Simulation summary

Task: estimate the r2SCAN result for Ga1 O3 Rh1 (P63/mmc, #194).
Answer: rigidity modulus 106 GPa and Young's modulus 275 GPa

Task: estimate the r2SCAN result for ordered BeSn0.5Ge0.5P2 (P-4m2, #115).
Answer: rigidity modulus 61 GPa and Young's modulus 148 GPa

Q: What does r2SCAN give for Ni2Sc8N8H (C2/m)?
A: The rigidity modulus is 140 GPa and the Young's modulus is 341 GPa.

Q: What does r²SCAN+U give for Ba2 Mn2 O13 P1 Si2 Ti1 (P-1, #2)?
A: The rigidity modulus is 40 GPa and the Young's modulus is 103 GPa.

Task: estimate the r2SCAN result for CoAl(BO3)2 (P2/c).
Answer: rigidity modulus 157 GPa and Young's modulus 385 GPa

Task: estimate the r2SCAN result for GdFeCo (Imma).
Answer: rigidity modulus 48 GPa and Young's modulus 125 GPa

Task: estimate the r2SCAN result for C2 S1 Ta3 (R3m, #160).
Answer: rigidity modulus 158 GPa and Young's modulus 396 GPa

Q: What does r2SCAN give for B2 Mo1 Ni1 Ta1 (Imm2, #44)?
A: The rigidity modulus is 206 GPa and the Young's modulus is 504 GPa.

Task: estimate the r²SCAN+rVV10 result for Cu1 In5 K4 Se10 (I-4, #82).
Answer: rigidity modulus 11 GPa and Young's modulus 29 GPa

Task: estimate the r2SCAN result for La4Ga6O15 (Cm).
Answer: rigidity modulus 52 GPa and Young's modulus 138 GPa

Q: What does r2SCAN give for Pt3 Sc2 Zr3 (P63/mcm, #193)?
A: The rigidity modulus is 26.1 GPa and the Young's modulus is 73.5 GPa.

Task: estimate the r2SCAN result for Pt15 S18 Sn14 (R3, #146).
Answer: rigidity modulus 52 GPa and Young's modulus 133 GPa

Task: estimate the r²SCAN+rVV10 result for Mg1 S4 V2 (Pnnm, #58).
Answer: rigidity modulus 57 GPa and Young's modulus 136 GPa

Task: estimate the r2SCAN result for Ge4 Hf4 O20 Pb1 Sr3 (P-1, #2).
Answer: rigidity modulus 46 GPa and Young's modulus 121 GPa

Q: What does r2SCAN give for Rb3 Sc1 Se6 Y2 (C2/m, #12)?
A: The rigidity modulus is 25 GPa and the Young's modulus is 63 GPa.

Q: What does r2SCAN give for In1 K1 P2 Sn1 (R3m, #160)?
A: The rigidity modulus is 21 GPa and the Young's modulus is 53 GPa.